Computed values

crystal & space group & theory & ρ [g/cm³] & ΔE vs. competing phases [meV/atom] & cohesive energy [eV atom⁻¹] & density of states at the Fermi level [per eV per atom] \\
\hline
antiperovskite La$_{3}$AlN & Pm$\bar{3}$m & r²SCAN & 5.73 & -80 & 4.92 & 0.46 \\